First-principles data

According to TM, the Cu-Zn-Al compound Cu₃ZnAl₂ in P4/mmm has a density of states within about 0.2 eV of the Fermi level of 0.212 states/eV per atom.
At the r2SCAN level, BiGaSe₂Te in P3m1 (-0.8% isotropic strain within the (0001) plane) shows a density of states within about 0.2 eV of the Fermi level of 0.057 states/eV per atom.